DFT results

Within DFT-LDA, a 2D slab of Bi$_4$S$_3$Te$_3$ (in-plane uniaxial ε = +3%, ⊥ shortest lattice translation) is found to have a mean electron mass of 0.11 m_e. Ta$_2$O$_5$ (Cmmm) ((100) in-plane biaxial strain of +1%) was studied in DFT (PBE) (remark: doubtful), where its mean electron mass equals 0.42 m_e. Pb2OS (P-4m2) was studied in r2SCAN+rVV10, where its mean electron mass equals 0.14 m_e. Within PBE+D3, Al$_2$AsNO$_8$ (P222) is found to have a mean electron mass of 0.70 m_e.